Calculated properties

[DFT-r2SCAN] TiMn₈Ni₉Al₁₈ (C2/m): magnetic moment per atom = 0.62 Bohr magnetons per atom